{"compound": "PbCO2Cl", "space_group": "C2/m, #12", "system": "(110) face, 12.4 Å film", "method": "LDA", "remark": "doubtful: it includes the strain energy of another functional's geometry", "surface energy [J/m2]": 0.28}
{"compound": "In2Rh", "space_group": "I4/mcm, #140", "system": "(101) face, 10.7 Å film", "method": "MACE-MPA-0 (machine-learned potential)", "surface energy [J/m2]": 0.79}
{"compound": "CaCs2F4", "space_group": "I4/mmm, #139", "system": "(001) face, 22.1 Å film", "method": "r2SCAN+SOC", "surface energy [J/m2]": 0.16}
{"compound": "ZnHg3Se2Te2", "space_group": "R3m, #160", "system": "(11-20) face, 4.4 Å film", "method": "HSE", "remark": "doubtful: it includes the strain energy of another functional's geometry", "surface energy [J/m2]": 0.07}
{"compound": "PbCdOCl2", "space_group": "P21/c", "system": "(010) surface, 12.1 Å film", "method": "MACE-MPA-0 (machine-learned potential)", "surface energy [J/m2]": 0.11}
{"compound": "Rh", "space_group": "R-3m, #166", "system": "(0001) face, 19.6 Å film", "method": "HSE", "remark": "doubtful: it includes the strain energy of another functional's geometry", "surface energy [J/m2]": 1.98}
{"compound": "ScAuAg", "space_group": "P4/nmm", "system": "(100) surface, 3.5 Å film", "method": "optB88-vdW", "remark": "doubtful: it includes the strain energy of another functional's geometry", "surface energy [J/m2]": 1.46}
{"compound": "Au2Sb", "space_group": "P6_3/mmc, #194", "system": "(11-20) face, 10.4 Å film", "method": "r²SCAN", "surface energy [J/m2]": 0.78}
{"compound": "Co2LaAs2", "space_group": "I4/mmm, #139", "system": "(101) face, 11.2 Å film", "method": "optB86b-vdW", "remark": "doubtful: it includes the strain energy of another functional's geometry", "surface energy [J/m2]": 1.26}
{"compound": "Al5NiCo2Ru2", "space_group": "Amm2, #38", "system": "(010) face, 8.1 Å film", "method": "r2SCAN+rVV10", "remark": "doubtful: it includes the strain energy of another functional's geometry", "surface energy [J/m2]": 2.62}
{"compound": "Zn3Mg2S3Te2", "space_group": "R3m, #160", "system": "(11-20) face, 8.2 Å film", "method": "GGA-PBEsol", "surface energy [J/m2]": 0.37}
{"compound": "Mg2Hf2Ti", "space_group": "I4/mmm", "system": "(110) surface, 4.2 Å film", "method": "LDA", "remark": "doubtful: it includes the strain energy of another functional's geometry", "surface energy [J/m2]": 1.63}
{"compound": "InCuY4", "space_group": "P2_1/m, #11", "system": "(110) face, 8.3 Å film", "method": "HISS", "remark": "doubtful: it includes the strain energy of another functional's geometry", "surface energy [J/m2]": 1.14}
{"compound": "ScInS2", "space_group": "P63/mmc", "system": "(11-20) surface, 7.3 Å film", "method": "AM05", "remark": "doubtful: it includes the strain energy of another functional's geometry", "surface energy [J/m2]": 0.57}
{"compound": "Hg2CuBS4", "space_group": "I-4, #82", "system": "(100) face, 8.2 Å film", "method": "PET-OMAD-S (machine-learned potential)", "surface energy [J/m2]": 0.68}
{"compound": "ZnAgSr2", "space_group": "P4/mmm, #123", "system": "(110) face, 10.9 Å film", "method": "LDA", "surface energy [J/m2]": 0.83}
{"compound": "RbScTe2", "space_group": "R-3m", "system": "(11-20) surface, 4.3 Å film", "method": "GGA-PBEsol", "surface energy [J/m2]": 0.27}
{"compound": "GaCuZrSe3", "space_group": "Cmcm, #63", "system": "(110) face, 10.8 Å film", "method": "GGA-PBEsol", "surface energy [J/m2]": 0.55}
{"compound": "In3ZnSr4", "space_group": "P4/mmm, #123", "system": "(110) face, 5.6 Å film", "method": "GGA-PBEsol", "surface energy [J/m2]": 0.55}
{"compound": "CsMgTlCl6", "space_group": "P312", "system": "(11-20) surface, 6.6 Å film", "method": "LDA", "remark": "doubtful: it includes the strain energy of another functional's geometry", "surface energy [J/m2]": 0.23}
{"compound": "NaLaTiO4", "space_group": "P4/nmm", "system": "(100) surface, 3.7 Å film", "method": "MACE-MPA-0 (machine-learned potential)", "surface energy [J/m2]": 0.64}
{"compound": "Fe2Pd3Au", "space_group": "P4/mmm", "system": "(110) surface, 7.7 Å film", "method": "LDA", "remark": "doubtful: it includes the strain energy of another functional's geometry", "surface energy [J/m2]": 2.25}
{"compound": "ZrPbO4", "space_group": "I41/a", "system": "(110) surface, 7.4 Å film", "method": "SOGGA", "remark": "doubtful: it includes the strain energy of another functional's geometry", "surface energy [J/m2]": 1.05}
{"compound": "Ta2FeO6", "space_group": "C2/m, #12", "system": "(010) face, 7.5 Å film", "method": "SOGGA", "remark": "doubtful: it includes the strain energy of another functional's geometry", "surface energy [J/m2]": 0.89}
{"compound": "UAs2", "space_group": "Pnma, #62", "system": "(010) face, 7.6 Å film", "method": "LDA", "remark": "doubtful: it includes the strain energy of another functional's geometry", "surface energy [J/m2]": 1.39}
{"compound": "CaRbCsCl4", "space_group": "I4mm, #107", "system": "(100) face, 8.0 Å film", "method": "PET-MAD-S 1.6 (machine-learned potential)", "surface energy [J/m2]": 0.21}
{"compound": "Zn2Ni3W", "space_group": "P4/mmm, #123", "system": "(101) face, 12.9 Å film", "method": "HSE", "remark": "doubtful: it includes the strain energy of another functional's geometry", "surface energy [J/m2]": 2.30}
{"compound": "Fe5Co3", "space_group": "I4/mmm", "system": "(100) surface, 4.0 Å film", "method": "r²SCAN", "surface energy [J/m2]": 2.65}
{"compound": "Mg3YSc3", "space_group": "P63/m", "system": "(0001) surface, 7.8 Å film", "method": "r2SCAN+D3(BJ)-ATM", "surface energy [J/m2]": 1.19}
{"compound": "Y2SbTe", "space_group": "P4/mmm, #123", "system": "(110) face, 12.2 Å film", "method": "LDA", "remark": "doubtful: it includes the strain energy of another functional's geometry", "surface energy [J/m2]": 0.65}
{"compound": "YNi4Sb2", "space_group": "P42/mnm", "system": "(001) surface, 10.0 Å film", "method": "PET-OMat-S (machine-learned potential)", "surface energy [J/m2]": 1.29}
{"compound": "AgPdF4", "space_group": "P2_1/c, #14", "system": "(001) face, 8.4 Å film", "method": "r²SCAN", "surface energy [J/m2]": 0.40}